Calculated properties

Q: What does rev-vdW-DF2 give for an ordered monolayer of the carboxylic acid C11H5F17O2 (R-COOH → RCOO* + ½ H2, R = 1H,1H,2H,2H-perfluorodecyl) on Au(111) (clean surface) (2.75 molecules per nm², 1 per cell) (remark: this kind of calculation missed its lab check; such tilts were far too large; without the herringbone reconstruction)?
A: The off-normal tilt of the molecular chains is 51 °.

Task: estimate the rev-vdW-DF2 result for an ordered monolayer of the phosphonic acid C6H2F5O3P (R-PO(OH)2 → RPO3H* + ½ H2, R = pentafluorophenyl) on bare RuAl(110) (2.66 molecules per nm², 1 per cell) (remark: this kind of calculation missed its lab check; r2SCAN+rVV10's magnetism here may be an artefact; such tilts were far too large).
Answer: off-normal tilt of the molecular chains 21 °

Q: What does rev-vdW-DF2 give for an ordered monolayer of the thiol C12H26S (R-SH → RS* + ½ H2, R = dodecyl) on bare Co(0001) (4.76 molecules per nm², 1 per cell) (remark: this kind of calculation missed its lab check; such tilts were far too large)?
A: The off-normal tilt of the molecular chains is 37 °.

Q: What does rev-vdW-DF2 give for an ordered monolayer of the sulfonic acid C4H10O3S (R-SO3H → RSO3* + H*, R = butyl, H* on a surface anion) on bare tetragonal SrTiO3(001), SrO-ended (3.3 molecules per nm², 1 per cell) (remark: this kind of calculation missed its lab check; such tilts were far too large)?
A: The off-normal tilt of the molecular chains is 75 °.

Q: What does rev-vdW-DF2 give for an ordered monolayer of the carboxylic acid C7H5F9O2 (R-COOH → RCOO* + ½ H2, R = 1H,1H,2H,2H-perfluorohexyl) on bare W(110) (2.83 molecules per nm², 1 per cell) (remark: this kind of calculation missed its lab check; such tilts were far too large; a carboxylate has bent over, and binds through its carbon too)?
A: The off-normal tilt of the molecular chains is 53 °.

Task: estimate the rev-vdW-DF2 result for an ordered monolayer of the thiol C6HF5S (R-SH → RS* + ½ H2, R = pentafluorophenyl) on Al(111) (clean surface) (2.9 molecules per nm², 1 per cell) (remark: this kind of calculation missed its lab check; such tilts were far too large).
Answer: off-normal tilt of the molecular chains 46 °

Task: estimate the rev-vdW-DF2 result for an ordered monolayer of the thiol C11H24OS (R-SH → RS* + ½ H2, R = 11-hydroxyundecyl) on bare Ni(111) (4.81 molecules per nm², 1 per cell) (remark: this kind of calculation missed its lab check; such tilts were far too large).
Answer: off-normal tilt of the molecular chains 36 °

Q: What does rev-vdW-DF2 give for an ordered monolayer of the sulfonic acid C12H26O3S (R-SO3H → RSO3* + ½ H2, R = dodecyl) on bare Ta(110) (4.35 molecules per nm², 1 per cell) (remark: this kind of calculation missed its lab check; such tilts were far too large)?
A: The off-normal tilt of the molecular chains is 36 °.

Q: What does rev-vdW-DF2 give for an ordered monolayer of the sulfonic acid C10H5F17O3S (R-SO3H → RSO3* + ½ H2, R = 1H,1H,2H,2H-perfluorodecyl) on Ag(111) (clean surface) (3.47 molecules per nm², 1 per cell) (remark: this kind of calculation missed its lab check; such tilts were far too large)?
A: The off-normal tilt of the molecular chains is 35 °.

Task: estimate the rev-vdW-DF2 result for an ordered monolayer of the phosphonic acid C8H19O3P (R-PO(OH)2 → RPO3H* + ½ H2, R = octyl) on bare Ti(0001) (3.37 molecules per nm², 1 per cell) (remark: this kind of calculation missed its lab check; r2SCAN+rVV10's magnetism here may be an artefact; such tilts were far too large; a packing that reacted further is lower, so the layer may not last; without spin, though the layer may be magnetic).
Answer: off-normal tilt of the molecular chains 50 °

Q: What does rev-vdW-DF2 give for an ordered monolayer of the aminosilane C22H49NSi (O-H* + R-SiMe2(NMe2) → O-SiMe2R* + HNMe2, R = octadecyl) on α-Al2O3(1-102), hydroxylated with 4.1 singly coordinated (terminal) OH and 4.1 bridging OH per nm² (2.05 molecules per nm², 1 per cell) (remark: this kind of calculation missed its lab check; such tilts were far too large)?
A: The off-normal tilt of the molecular chains is 68 °.

Q: What does rev-vdW-DF2 give for an ordered monolayer of the phosphonic acid C6H6F9O3P (R-PO(OH)2 → RPO3H* + ½ H2, R = 1H,1H,2H,2H-perfluorohexyl) on Cu(100) (clean surface) (2.63 molecules per nm², 1 per cell) (remark: this kind of calculation missed its lab check; such tilts were far too large)?
A: The off-normal tilt of the molecular chains is 46 °.

Q: What does rev-vdW-DF2 give for an ordered monolayer of the phosphonic acid C11H25O3P (R-PO(OH)2 → RPO3H* + H*, R = undecyl, H* on a surface anion) on adsorbate-free GaN(10-10) (3.04 molecules per nm², 1 per cell) (remark: this kind of calculation missed its lab check; such tilts were far too large; protons moved, so the layer isn't quite the equation's product)?
A: The off-normal tilt of the molecular chains is 58 °.

Task: estimate the rev-vdW-DF2 result for an ordered monolayer of the thiol C6H5F9S (R-SH → RS* + H*, R = 1H,1H,2H,2H-perfluorohexyl, H* on a surface anion) on bare anatase TiO2(101) (2.58 molecules per nm², 1 per cell) (remark: this kind of calculation missed its lab check; such tilts were far too large; protons moved, so the layer isn't quite the equation's product).
Answer: off-normal tilt of the molecular chains 57 °

Q: What does rev-vdW-DF2 give for an ordered monolayer of the thiol C6H5F9S (R-SH → RS* + H*, R = 1H,1H,2H,2H-perfluorohexyl, H* on a surface anion) on bare ZnO(10-10) in the wurtzite structure (1.99 molecules per nm², 1 per cell) (remark: this kind of calculation missed its lab check; such tilts were far too large)?
A: The off-normal tilt of the molecular chains is 82 °.

Q: What does rev-vdW-DF2 give for an ordered monolayer of the phosphonic acid C10H6F17O3P (R-PO(OH)2 → RPO3H* + ½ H2, R = 1H,1H,2H,2H-perfluorodecyl) on Ir(111) (clean surface) (2.62 molecules per nm², 1 per cell) (remark: this kind of calculation missed its lab check; such tilts were far too large)?
A: The off-normal tilt of the molecular chains is 47 °.

Q: What does rev-vdW-DF2 give for an ordered monolayer of C6H6O (R-OH → RO* + ½ H2, R = phenyl) on adsorbate-free TiN(100) (3.74 molecules per nm², 1 per cell) (remark: this kind of calculation missed its lab check; such tilts were far too large)?
A: The off-normal tilt of the molecular chains is 45 °.

Task: estimate the rev-vdW-DF2 result for an ordered monolayer of the sulfonic acid C8H18O3S (R-SO3H → RSO3* + H*, R = octyl, H* on a surface anion) on adsorbate-free RuO2(110) (2.55 molecules per nm², 1 per cell) (remark: this kind of calculation missed its lab check; r2SCAN+rVV10's magnetism here may be an artefact; such tilts were far too large; without spin, though the layer may be magnetic).
Answer: off-normal tilt of the molecular chains 64 °